Calculated properties

Compound & Symmetry & Case & Functional & Remark & Result & measured \\
\hline
ZrTiSi₂ (zirconium titanium silicide) & No. 31 & (100) face, 7.4 Å thick film & PBE & doubtful: it includes the strain energy of another functional's geometry & γ_surf 1.91 J/m^2 & - \\
InS (indium(II) sulfide) & - & sheet & PBE+D3(BJ) & - & EA 4.52 eV & - \\
AlBN₂ & - & sheet & PBE+D3 & - & maximum phonon frequency at Γ (simulation cell) 1289 cm-1 & - \\
RuNiSi₄ (ruthenium nickel silicide) & No. 123 & - & LDA & - & average DOS within approximately ±0.2 eV of the Fermi level 0.350 states/eV per atom & - \\
Mg₂CdZn₃O₆ (magnesium cadmium zinc oxide) & No. 157 & - & WC & doubtful: it includes the strain energy of another functional's geometry & E_form -1.77 eV per atom & - \\
Nb (columbium) & No. 229 & neutral hydrogen interstitial (Hᵢ), 32-atom host supercell, chemical potentials taken from the elemental phases & PET-OMAD-S (machine-learned potential) & - & formation energy E_f -0.39 eV & - \\
La₄BiSb₃ (lanthanum bismuth antimonide) & No. 221 & tellurium incorporated on the bismuth sublattice (TeBi), 1/4 substitution & PBE & - & calculated energy gap between occupied and unoccupied states 0.000 eV & - \\
CsTl₃Pb₄Br₁₂ (cesium thallium lead bromide) & No. 6 & - & revPBE & doubtful: it includes the strain energy of another functional's geometry & E_form -1.04 eV per atom & - \\
CuGaI4 & C2/m & sheet, 2 layers & LDA & - & WF 4.91 eV & - \\
Na₃TaNb₂O₉ (sodium tantalum niobium oxide) & No. 164 & - & MACE-MPA-0 (machine-learned potential) & doubtful: the cell and its end members may not have kept one structure & energy of mixing ΔE_mix (reference states: NaTaO₃ and NaNbO₃, both in space group Pm-3m) -1.367 meV atom⁻¹ & - \\
Mo₅B₂Si & No. 69 & germanium incorporated on the silicon sublattice (GeSi), 1/4 substitution & PBEsol & - & lattice parameter a 8.501 angstrom; lattice constant b 8.508 angstrom; unit-cell parameter c 11.04 angstrom; average distance from the impurity site to the 10 nearest atoms 2.622 angstrom; relative change in volume per atom 0.515 % & - \\
MgCdZnO₃ (magnesium cadmium zinc oxide) & No. 11 & - & PBEsol & - & vt (polycrystal) 3.056 km/s; elastic Debye temperature θD 462.4 K & - \\
Cu₂InAlO₄ (copper indium aluminum oxide) & No. 12 & neutral indium vacancy (VIn), -0.5% biaxial epitaxial strain on (001) (ordered-phase indexing), 32-atom simulation cell & PBEsol & - & net spin magnetisation per cell 2.998 μ_B; maximum local spin moment 0.236 μ_B & - \\
Sc3In2GaN6 & C2/m & - & PBEsol & doubtful: it includes the strain energy of another functional's geometry & E_form -1.14 eV per atom & - \\
InAlN₂ (indium aluminum nitride) & No. 156 & (11-20) face, 9.8 Å thick film & LDA & - & EA 4.49 eV & - \\
CdSnP₂ (cadmium tin diphosphide) & No. 160 & (11-20) face, 8.5 Å thick film & PBE+D3(BJ) & - & EA 4.50 eV & CdSnP2 (chalcopyrite, I-42d): electron affinity = 4.41 eV \\
Al-Co compound AlCo & No. 187 & (11-20) face, 8.1 Å thick film & PBE & - & WF 3.89 eV & - \\
MoN (molybdenum mononitride) & No. 194 & - & r²SCAN & - & E_form -0.50 eV per atom & MoN (phase not stated): formation enthalpy = -70 kJ/mol \\
Al₂CS & No. 160 & (11-20) face, 5.2 Å thick film & PBE0@PBE & doubtful: the step to a band edge, which was taken from another method's bands, may not hold here & EA 3.78 eV & - \\
ZrTiSe₄ (zirconium titanium selenide) & No. 10 & sheet, layer count 1 & vdW-DF-C09 & - & density of states at the Fermi level 0.151 states/eV per atom & - \\
MnFeNi2 & P4/mmm & - & SevenNet-l3i5 (machine-learned potential) & - & incompressibility 149 GPa & - \\
PtPdSi (platinum palladium silicide) & No. 216 & neutral platinum vacancy (VPt), 24 atoms per supercell & PW91 & - & average DOS within approximately ±0.4 eV of the Fermi level 0.421 states/eV per atom & - \\
MgFeF4 & Cmmm & neutral Fe vacancy, 24-atom cell & PBE & - & net spin magnetisation per cell 14 μ_B; maximum local spin moment 4.093 μ_B & - \\
LiO (dilithium peroxide) & No. 189 & chlorine incorporated on the oxygen sublattice (ClO) (site 2 of 2), 1/18 substitution & MS2 & - & net spin magnetisation per cell 1 μ_B; maximum local spin moment 0.081 μ_B & - \\
MgZnO₂ (magnesium zinc oxide) & No. 59 & - & r2SCAN+rVV10 & - & calculated largest gap near EF 2.716 eV; calculated energy gap between occupied and unoccupied states 2.716 eV & Mg0.5Zn0.5O (alloy): band gap = 4.5 eV (film) \\
CoNi2Al3 & P-3m1 & Cu substituting for Co, 1 in 6 & PBEsol & - & lattice parameter a 4.041 angstrom; unit-cell parameter c 4.953 angstrom; average distance from the impurity site to the 8 nearest atoms 2.517 angstrom; relative change in volume per atom 0.716 % & - \\
L10 NiCu & - & - & LDA & - & volume per atom 10.4 Å³ per atom & - \\
Ti₄IrNi₃Si₄ (titanium iridium nickel silicide) & No. 6 & neutral nickel vacancy (VNi) (site 1 of 3), 24-atom host supercell, chemical potentials taken from the elemental phases & r²SCAN & - & formation energy E_f 2.57 eV & - \\
Rh-Ru compound RhRu₃ & No. 187 & - & PBEsol & - & volume per atom 13.4 Å³ per atom & - \\
Sc-Cd compound ScCd₃ & - & (0001) film, approximately 7 Å thick, with Mg on the outermost Cd sites & PBEsol & - & WF 3.90 eV & - \\
PdPtGe2 & Pmn21 & - & r2SCAN+rVV10 & - & average DOS within approximately ±0.4 eV of the Fermi level 0.254 states/eV per atom & - \\
Pb₂TeS & No. 123 & antimony incorporated on the tellurium sublattice (SbTe), 1/8 substitution & PBE & doubtful: it includes the strain energy of another functional's geometry & substitution energy E_sub 1.21 eV & - \\